{"compound": "InLuCs2I6", "space_group": "P4/mmm", "system": "P4/mmm ordering, 33% unlike pairs", "method": "WC", "remark": "doubtful: it includes the strain energy of another functional's geometry", "relative energy vs. Fm-3m ordering [meV atom⁻¹]": 75.09}
{"compound": "ordered CsCd0.5Zn0.5F3", "space_group": "P4/mmm", "system": "P4/mmm ordering, 67% unlike pairs", "method": "DFT-PBEsol", "relative energy vs. Fm-3m ordering [meV atom⁻¹]": 7.783}